First-principles data

Mg3Pd (P63cm), cell and coordinates from the r²SCAN meta-GGA
functional: HSE
ballistic conductance per unit area across the (0001) plane: 0.637 ×10¹⁵ S/m²
ballistic conductance per unit area across the (10-10) plane: 0.577 ×10¹⁵ S/m²
ballistic conductance per unit area across the (11-20) plane: 0.593 ×10¹⁵ S/m²
ballistic conductance per unit area across the (10-11) plane: 0.623 ×10¹⁵ S/m²

YMgGa (P-62m), cell and coordinates from the r²SCAN meta-GGA
functional: HSE
ballistic conductance per unit area across the (0001) plane: 0.101 ×10¹⁵ S/m²
ballistic conductance per unit area across the (10-10) plane: 0.0485 ×10¹⁵ S/m²
ballistic conductance per unit area across the (11-20) plane: 0.0474 ×10¹⁵ S/m²
ballistic conductance per unit area across the (10-11) plane: 0.0888 ×10¹⁵ S/m²

ScPdSi (Pnma), r2SCAN-relaxed structure, b < a < c
functional: r2SCAN + spin-orbit coupling
ballistic conductance per unit area across the (001) plane: 0.272 ×10¹⁵ S/m²
ballistic conductance per unit area across the (100) plane: 0.300 ×10¹⁵ S/m²
ballistic conductance per unit area across the (010) plane: 0.612 ×10¹⁵ S/m²
ballistic conductance per unit area across the (110) plane: 0.536 ×10¹⁵ S/m²
ballistic conductance per unit area across the (101) plane: 0.307 ×10¹⁵ S/m²
ballistic conductance per unit area across the (011) plane: 0.554 ×10¹⁵ S/m²

Mg4Rh7As6 (Im-3m), r2SCAN structure
functional: HSE
ballistic conductance per unit area across the (001) plane: 0.241 ×10¹⁵ S/m²
ballistic conductance per unit area across the (110) plane: 0.251 ×10¹⁵ S/m²
ballistic conductance per unit area across the (111) plane: 0.255 ×10¹⁵ S/m²

ScAuGe (P63mc), r2SCAN structure
functional: GGA-PBEsol
ballistic conductance per unit area across the (0001) plane: 0.0738 ×10¹⁵ S/m²
ballistic conductance per unit area across the (10-10) plane: 0.0744 ×10¹⁵ S/m²
ballistic conductance per unit area across the (11-20) plane: 0.0734 ×10¹⁵ S/m²
ballistic conductance per unit area across the (10-11) plane: 0.0759 ×10¹⁵ S/m²

C15 CaPd2, cell and coordinates from the r²SCAN meta-GGA
functional: r2SCAN + spin-orbit coupling
ballistic conductance per unit area across the (001) plane: 0.466 ×10¹⁵ S/m²
ballistic conductance per unit area across the (110) plane: 0.469 ×10¹⁵ S/m²
ballistic conductance per unit area across the (111) plane: 0.460 ×10¹⁵ S/m²

MgCu2-type Al2Lu
functional: HSE
remark: not checked against measurements
ballistic conductance per unit area across the (001) plane: 0.506 ×10¹⁵ S/m²
ballistic conductance per unit area across the (110) plane: 0.521 ×10¹⁵ S/m²
ballistic conductance per unit area across the (111) plane: 0.524 ×10¹⁵ S/m²
direction-averaged specific Sharvin conductance: 0.519 ×10¹⁵ S/m²

Ni2HfSb (P63/mmc), cell and coordinates from the r²SCAN meta-GGA
functional: r2SCAN + spin-orbit coupling
ballistic conductance per unit area across the (0001) plane: 0.289 ×10¹⁵ S/m²
ballistic conductance per unit area across the (10-10) plane: 0.557 ×10¹⁵ S/m²
ballistic conductance per unit area across the (11-20) plane: 0.561 ×10¹⁵ S/m²
ballistic conductance per unit area across the (10-11) plane: 0.523 ×10¹⁵ S/m²

La3Ta2N6 (I4/mmm), cell and coordinates from the r²SCAN meta-GGA
functional: r²SCAN
ballistic conductance per unit area across the (001) plane: 0.0293 ×10¹⁵ S/m²
ballistic conductance per unit area across the (100) plane: 0.238 ×10¹⁵ S/m²
ballistic conductance per unit area across the (110) plane: 0.253 ×10¹⁵ S/m²
ballistic conductance per unit area across the (101) plane: 0.233 ×10¹⁵ S/m²
ballistic conductance per unit area across the (111) plane: 0.251 ×10¹⁵ S/m²

Sc9Ni5Ge8 (Immm), r2SCAN structure, axes a < b < c
functional: HSE
ballistic conductance per unit area across the (111) plane: 0.390 ×10¹⁵ S/m²

Pt5SnP (P4/mmm), cell and coordinates from the r²SCAN meta-GGA
functional: r²SCAN
remark: the lattice has imaginary phonons at 295 K in one or more functionals
ballistic conductance per unit area across the (001) plane: 0.498 ×10¹⁵ S/m²
ballistic conductance per unit area across the (100) plane: 0.369 ×10¹⁵ S/m²
ballistic conductance per unit area across the (110) plane: 0.406 ×10¹⁵ S/m²
ballistic conductance per unit area across the (101) plane: 0.432 ×10¹⁵ S/m²
ballistic conductance per unit area across the (111) plane: 0.428 ×10¹⁵ S/m²

Mg2Ga5 (I4/mmm), r2SCAN structure
functional: HSE
ballistic conductance per unit area across the (001) plane: 0.287 ×10¹⁵ S/m²
ballistic conductance per unit area across the (100) plane: 0.422 ×10¹⁵ S/m²
ballistic conductance per unit area across the (110) plane: 0.413 ×10¹⁵ S/m²
ballistic conductance per unit area across the (101) plane: 0.350 ×10¹⁵ S/m²
ballistic conductance per unit area across the (111) plane: 0.372 ×10¹⁵ S/m²

Lu6MoSb2 (P-62m), cell and coordinates from the r²SCAN meta-GGA
functional: LAK
remark: without dispersion, so weakly bound layers or chains may lie too far apart
ballistic conductance per unit area across the (0001) plane: 0.0484 ×10¹⁵ S/m²
ballistic conductance per unit area across the (10-10) plane: 0.0779 ×10¹⁵ S/m²
ballistic conductance per unit area across the (11-20) plane: 0.0795 ×10¹⁵ S/m²
ballistic conductance per unit area across the (10-11) plane: 0.0579 ×10¹⁵ S/m²

LiPdH (P4/mmm), cell and coordinates from the r²SCAN meta-GGA
functional: r²SCAN
ballistic conductance per unit area across the (001) plane: 0.471 ×10¹⁵ S/m²
ballistic conductance per unit area across the (100) plane: 0.537 ×10¹⁵ S/m²
ballistic conductance per unit area across the (110) plane: 0.454 ×10¹⁵ S/m²
ballistic conductance per unit area across the (101) plane: 0.532 ×10¹⁵ S/m²
ballistic conductance per unit area across the (111) plane: 0.485 ×10¹⁵ S/m²

W2CoB2 (Immm), r2SCAN structure, axes a < b < c
functional: GGA-PBEsol
ballistic conductance per unit area across the (111) plane: 0.715 ×10¹⁵ S/m²

osmium monosilicide (Pm-3m)
functional: RPBE
remark: not checked against measurements
ballistic conductance per unit area across the (001) plane: 0.464 ×10¹⁵ S/m²
ballistic conductance per unit area across the (110) plane: 0.493 ×10¹⁵ S/m²
ballistic conductance per unit area across the (111) plane: 0.508 ×10¹⁵ S/m²
direction-averaged specific Sharvin conductance: 0.491 ×10¹⁵ S/m²

Au2Al (Pnma), r2SCAN-relaxed structure, b < a < c
functional: LAK
ballistic conductance per unit area across the (001) plane: 0.386 ×10¹⁵ S/m²
ballistic conductance per unit area across the (100) plane: 0.513 ×10¹⁵ S/m²
ballistic conductance per unit area across the (010) plane: 0.580 ×10¹⁵ S/m²
ballistic conductance per unit area across the (110) plane: 0.555 ×10¹⁵ S/m²
ballistic conductance per unit area across the (101) plane: 0.472 ×10¹⁵ S/m²
ballistic conductance per unit area across the (011) plane: 0.558 ×10¹⁵ S/m²

PtPb2 (I4/mcm), cell and coordinates from the r²SCAN meta-GGA
functional: GGA-PBEsol
ballistic conductance per unit area across the (001) plane: 0.443 ×10¹⁵ S/m²
ballistic conductance per unit area across the (100) plane: 0.593 ×10¹⁵ S/m²
ballistic conductance per unit area across the (110) plane: 0.594 ×10¹⁵ S/m²
ballistic conductance per unit area across the (101) plane: 0.511 ×10¹⁵ S/m²
ballistic conductance per unit area across the (111) plane: 0.535 ×10¹⁵ S/m²

Mg2Ga (P-62c), r2SCAN structure
functional: HSE
ballistic conductance per unit area across the (0001) plane: 0.402 ×10¹⁵ S/m²
ballistic conductance per unit area across the (10-10) plane: 0.279 ×10¹⁵ S/m²
ballistic conductance per unit area across the (11-20) plane: 0.279 ×10¹⁵ S/m²
ballistic conductance per unit area across the (10-11) plane: 0.366 ×10¹⁵ S/m²

211 MAX phase Ta2AlC, cell and coordinates from the r²SCAN meta-GGA
functional: LAK
ballistic conductance per unit area across the (0001) plane: 0.232 ×10¹⁵ S/m²
ballistic conductance per unit area across the (10-10) plane: 0.623 ×10¹⁵ S/m²
ballistic conductance per unit area across the (11-20) plane: 0.643 ×10¹⁵ S/m²
ballistic conductance per unit area across the (10-11) plane: 0.615 ×10¹⁵ S/m²

YRhSi (Pnma), r2SCAN-relaxed structure, b < a < c
functional: LAK
ballistic conductance per unit area across the (111) plane: 0.374 ×10¹⁵ S/m²

V3PN (Cmcm)
functional: TASK
remark: not checked against measurements
ballistic conductance per unit area across the (111) plane: 0.704 ×10¹⁵ S/m²
direction-averaged specific Sharvin conductance: 0.649 ×10¹⁵ S/m²

AuIn2 (Fm-3m), cell and coordinates from the r²SCAN meta-GGA
functional: LAK
ballistic conductance per unit area across the (001) plane: 0.659 ×10¹⁵ S/m²
ballistic conductance per unit area across the (110) plane: 0.644 ×10¹⁵ S/m²
ballistic conductance per unit area across the (111) plane: 0.670 ×10¹⁵ S/m²

HfRuSi (Ima2), r²SCAN meta-GGA geometry, axes labelled b, a, c from longest to shortest
functional: r²SCAN
ballistic conductance per unit area across the (001) plane: 0.148 ×10¹⁵ S/m²
ballistic conductance per unit area across the (100) plane: 0.390 ×10¹⁵ S/m²
ballistic conductance per unit area across the (010) plane: 0.115 ×10¹⁵ S/m²
ballistic conductance per unit area across the (110) plane: 0.344 ×10¹⁵ S/m²
ballistic conductance per unit area across the (101) plane: 0.294 ×10¹⁵ S/m²
ballistic conductance per unit area across the (011) plane: 0.149 ×10¹⁵ S/m²